Calculated properties

We ran MACE-MPA-0 (machine-learned potential) on TaMn2B6 in P6/mmm and found that its lowest zone-center optical phonon frequency (negative if imaginary) is 106.1 cm^-1.